DFT-PBEsol predicts that orthorhombic Co<sub>4</sub>MoRhRuTa in Amm2, #38 has a volume per atom of 12.3 Å^3/atom.
DD-r2SCANH gives S substituting for F in SrCrF4 in I4/mcm (1 in 16) a calculated width of the largest electronic gap close to E<sub>F</sub> of 5.787 eV, a calculated energy gap between occupied and unoccupied states of 5.787 eV, a total spin moment m<sub>s</sub> of the cell of 15 Bohr magnetons and a maximum atom-resolved spin moment of 3.322 Bohr magnetons.
SevenNet-0+D3(BJ) (machine-learned potential) gives rhombohedral Mg<sub>2</sub>O<sub>6</sub>TiZr in R3, #146 a formation enthalpy of -3.09 eV per atom.
PET-OMat-S (machine-learned potential) predicts that a neutral Mo vacancy in VMoC in P3m1 (27-atom cell, from the pure elements) has an E<sub>form</sub> of 3.47 eV.
r2SCAN+SOC predicts that tetragonal Ba<sub>2</sub>GaSn<sub>4</sub>Zn<sub>3</sub> in P-4m2, #115 has a density of states within about 0.4 eV of the Fermi energy of 0.270 states/eV per atom.
DFT-PBEsol gives the (11-20) surface plane of hexagonal GaRhZn<sub>2</sub> in P6<sub>3</sub>/mmc, #194 (t<sub>film</sub> = 10.4 Å) an electron work function of 4.62 eV.
DFT-r2SCAN predicts that the Ni<sub>Pt</sub><sup>×</sup> defect in tetragonal Ni<sub>2</sub>PdPtSi<sub>2</sub> in P4mm, #99 (24-atom simulation cell) has a mean outward NN displacement Δr around the defect of -0.024 Å and a largest displacement magnitude among host-lattice atoms of 0.068 Å.
r2SCAN+rVV10 gives the I<sub>Te</sub> defect (site 1 of 3) in trigonal Mo<sub>2</sub>S<sub>5</sub>Te<sub>3</sub>V<sub>2</sub> in P3m1, #156 (1/9 substitution) a substitution energy E<sub>sub</sub> of 0.40 eV.